DFT results

## BeGaAlTe₄ (space group #82)
r2SCAN results
bulk modulus: 38 GPa